## gas-phase protolysis Ru(MeCp)2 + CH3OH → Ru(CH3O)(MeCp) + MeCpH, MeCpH: 1-methylcyclopentadiene
ωB97M-V//ωB97X-D3(BJ) results
remark: this method missed its lab check on transition metals' reaction enthalpies
reaction enthalpy at 298 K: 256.7 kJ/mol
Gibbs energy of reaction at 100 °C and 1 bar: 239.5 kJ/mol
Gibbs energy of reaction at 200 °C and 1 bar: 235.5 kJ/mol
Gibbs energy of reaction at 300 °C and 1 bar: 231.7 kJ/mol
Gibbs energy of reaction at 400 °C and 1 bar: 228.1 kJ/mol

## gas-phase formation of RhClF5 and HF from RhF6 and HCl by protonolysis
ωB97M-V//ωB97X-D3(BJ) results
remark: this method missed its lab check on transition metals' reaction enthalpies
reaction enthalpy at 298 K: -51.3 kJ/mol
Gibbs energy of reaction at 100 °C and 1 bar: -60.9 kJ/mol
Gibbs energy of reaction at 200 °C and 1 bar: -63.4 kJ/mol
Gibbs energy of reaction at 300 °C and 1 bar: -65.9 kJ/mol
Gibbs energy of reaction at 400 °C and 1 bar: -68.4 kJ/mol